Computed values

Formula & Case & Method & Zr–Se nearest-neighbour bond length for charge +1 [Å] & Zr dopant offset from the lattice site at q = +1 [Å] & Zr–Se nearest-neighbour bond length for charge -1 [Å] & Zr dopant offset from the lattice site at q = -1 [Å] \\
\hline
antimonselite (antimony(III) selenide) & Zr_Sb defect, Wyckoff 4c, CN = 5 (Se), d_avg = 2.84 Å & r²SCAN+rVV10 & 2.75 & 0.47 & 2.75 & 0.43 \\